Task: estimate the r2SCAN result for a neutral vacant C site (next to 6 Hf) in Hf<sub>4</sub>MoC<sub>3</sub>N<sub>2</sub> (R-3m, #166) (30-atom simulation cell).
Answer: mean outward shift of the defect site's first shell of neighbours 0.089 Å and largest shift of a host atom 0.093 Å

Task: estimate the r2SCAN result for a neutral W-on-Ta antisite in Ta2WMo (Fm-3m) (32-atom cell).
Answer: mean outward shift of the defect site's first shell of neighbours -0.023 Å and largest shift of a host atom 0.026 Å

Q: What does r2SCAN give for a neutral vacant Zn site in CsCl-type TiZn (32-atom simulation cell)?
A: The mean outward shift of the defect site's first shell of neighbours is -0.119 Å and the largest shift of a host atom is 0.119 Å.

Task: estimate the r2SCAN result for neutral antisite Ru on the Y sublattice (14-fold site) in Y<sub>4</sub>RuPt<sub>3</sub> (P4/mmm, #123) (32-atom simulation cell).
Answer: mean outward shift of the defect site's first shell of neighbours -0.109 Å and largest shift of a host atom 0.236 Å

Q: What does r2SCAN give for a neutral vacant Au site in NiAuCu<sub>2</sub>Zn<sub>4</sub> (R-3m, #166) (32-atom simulation cell) (remark: doubtful: a label or description may not fit the structure that was computed)?
A: The mean outward shift of the defect site's first shell of neighbours is -0.084 Å.

Q: What does r2SCAN give for neutral antisite Ag on the Al sublattice in ordered Ag<sub>3</sub>Ga<sub>0.5</sub>Al<sub>0.5</sub> (P4/mmm, #123) (32-atom simulation cell)?
A: The mean outward shift of the defect site's first shell of neighbours is 0.030 Å and the largest shift of a host atom is 0.066 Å.

Task: estimate the r2SCAN result for a neutral vacant C site (site 3 of 7) in Ti<sub>2</sub>Nb<sub>3</sub>Ta<sub>2</sub>C<sub>7</sub> (Cm, #8) (42-atom simulation cell).
Answer: mean outward shift of the defect site's first shell of neighbours 0.108 Å and largest shift of a host atom 0.135 Å

Task: estimate the r2SCAN result for neutral antisite Pt on the Co sublattice in CoPt<sub>4</sub> (I4/mmm, #139) (25-atom simulation cell).
Answer: mean outward shift of the defect site's first shell of neighbours 0.043 Å and largest shift of a host atom 0.053 Å

Task: estimate the r2SCAN result for a neutral vacant N site (next to 4 Mo and 2 Ti) in Ti<sub>2</sub>Mo<sub>2</sub>N<sub>3</sub> (I4/mmm, #139) (35-atom simulation cell).
Answer: mean outward shift of the defect site's first shell of neighbours -0.056 Å and largest shift of a host atom 0.093 Å

Q: What does r2SCAN give for a neutral vacant Al site (next to 8 Al, 3 Ti and 1 W) in TiWAl<sub>6</sub> (C2/m, #12) (24-atom simulation cell)?
A: The mean outward shift of the defect site's first shell of neighbours is -0.039 Å and the largest shift of a host atom is 0.152 Å.

Q: What does r2SCAN give for a neutral Ti vacancy in Sr2Ti2O5 (P4/mmm) (36-atom cell)?
A: The mean outward shift of the defect site's first shell of neighbours is 0.146 Å and the largest shift of a host atom is 0.327 Å.

Task: estimate the r2SCAN result for a neutral vacant Ca site (10-fold site) in Ca<sub>4</sub>Cu (P-1, #2) (30-atom simulation cell) (remark: doubtful: the result may have an error that comes from the set-up or the analysis).
Answer: mean outward shift of the defect site's first shell of neighbours 0.328 Å

Q: What does HSE06 give for a neutral vacant Lu site in LuF<sub>3</sub> (Pm-3m, #221) (32-atom simulation cell)?
A: The mean outward shift of the defect site's first shell of neighbours is 0.071 Å and the largest shift of a host atom is 1.320 Å.

Q: What does r2SCAN give for neutral antisite Li on the Se sublattice (3-fold site) in Cs<sub>2</sub>Li<sub>2</sub>ThSe<sub>4</sub> (C2/m, #12) (27-atom simulation cell)?
A: The mean outward shift of the defect site's first shell of neighbours is 0.097 Å and the largest shift of a host atom is 0.418 Å.

Q: What does r2SCAN give for a neutral Zr-on-Ti antisite in HfZrTi2N4 (R-3m) (32-atom cell)?
A: The mean outward shift of the defect site's first shell of neighbours is 0.054 Å and the largest shift of a host atom is 0.060 Å.

Task: estimate the r2SCAN result for a neutral vacant Au site in MnAu<sub>2</sub>Al (P6<sub>3</sub>/mmc, #194) (32-atom simulation cell).
Answer: mean outward shift of the defect site's first shell of neighbours -0.201 Å and largest shift of a host atom 1.335 Å